{"compound": "AgCu2GaS4", "space_group": "Pmn21", "system": "-2% uniaxial strain along [001]", "method": "BLYP", "electronic density of states near the Fermi level (within about 0.4 eV) [states/eV per atom]": 0.672}
{"compound": "rhombohedral Al9CuRh5", "space_group": "R3", "system": "at 9 GPa", "method": "mTASK", "electronic density of states near the Fermi level (within about 0.4 eV) [states/eV per atom]": 0.359}